Within HSE06, β-MgAgSb (space group P4/nmm) (geometry optimized at the r²SCAN level) is found to have a G/A (ballistic) across (001) of 0.0954 ×10¹⁵ S/m², a G/A (ballistic) across (100) of 0.100 ×10¹⁵ S/m², a G/A (ballistic) across (110) of 0.110 ×10¹⁵ S/m², a G/A (ballistic) across (101) of 0.107 ×10¹⁵ S/m² and a G/A (ballistic) across (111) of 0.112 ×10¹⁵ S/m².